Computed values

Within r2SCAN+rVV10, Ti cluster with 4 atoms on a free-standing MoS2 single layer containing V_S at one in 16 top S sites (remark: this method missed its lab check; reactions weren't searched for, so a lower one may exist) is found to have an energy of a form that breaks surface bonds, relative to the lowest intact form of -3.49 eV.

Within TASK, hydrogen interstitial close to the amorphous SiO2/amorphous InGaZnO4 interface (4.0 Å inside a-InGaZnO4 from interface 2, coordinated by 1 O (q = +1) or 1 Ga (q = -1)) (remark: one site in one model; one charge is only metastable; its depth differs with its charge; the same calculation in HSE06 missed its lab check) is found to have a transition level above valence band of amorphous InGaZnO4 (+1/0) of 5.15 eV.

Within r2SCAN with HSE06 band edges, Ga on Al's site in ScAl7N8 [Cm] (an ordered alloy, on the 2a site with 4 N neighbours at a mean 1.91 Å, in the growth that favours it most, with chemical potentials relative to the elements of 0 eV for Ga and -1.96 eV for Al) (remark: the host itself is unstable; the chemical potentials are unsure; an unsure finite-size correction; not checked against measurements) is found to have a formation energy with Fermi level at valence band top (charge -3) of 16.88 eV.

Within LC-ωPBE-D3(BJ)/SMD//B3LYP-D4 with no outer waters, the aqueous conversion of [CoCl3(OH)(H2O)2]⁻ (octahedral, singlet) to [CoCl3(OH)(H2O)]⁻ (trigonal bipyramidal, quintet) (liquid water as the balancing species) (remark: not checked against measurements; a closed shell was kept, though an open one is lower) is found to have a standard Gibbs energy change at 25 °C of -35.3 kJ/mol.

A Si vacancy adjacent to a F-on-O substitution in alpha-quartz silicon dioxide [P3221] (q = 0, point group C1) was studied in RPBE at r2SCAN's lattice, where its bond length F-Si (at the defect) equals 1.584 Å and its bond length O-O (at the defect) equals 1.490 Å.

Ni in place of one Pt atom 4.6 Å below the Pt(111) surface was studied in rev-vdW-DF2 (remark: magnetic, but relaxed without spin), where its height of Ni above the clean surface's top atoms equals -4.61 Å, its displacement of Ni from the lattice site equals 0.03 Å, its distance from Ni to the nearest Pt equals 2.73 Å, its Bader charge of Ni equals 0.40 e and its largest displacement of a host atom equals 0.08 Å.

the aqueous cleavage of the Si-N bond of Si(NH2)-NH at a corner of the cage Si4(NH)6, whose other corners bear H (a cluster model of silicon nitride) by HF2⁻ (3 further explicit waters, etchant at 1 mol/L, associative path) was studied in PBE0-D3(BJ)/SMD//B3LYP-D4 (remark: this method missed its lab check; ωB97M-V's Si-N barriers are far below those from measured etch rates), where its Gibbs energy barrier at 25 °C (largest rise from the reactants or any minimum reached first) equals 42.6 kJ/mol and its log10 of the Eyring rate per bond in s⁻¹ (25 °C, 1 mol/L of etchant) equals 5.3.

A W-on-Zr substitution in ordered Hf0.5Zr0.5O2 [Cmmm] was studied in DD-RSH-CAM (remark: spin-orbit coupling matters here, and is left out; less sure for a partly filled d or f shell), where its transition level above valence band (+2/+1) equals 3.59 eV, its transition level below conduction band (+2/+1) equals 2.86 eV, its transition level above valence band (+1/0) equals 4.18 eV, its transition level below conduction band (+1/0) equals 2.27 eV, its transition level above valence band (0/-1) equals 4.74 eV and its transition level below conduction band (0/-1) equals 1.71 eV.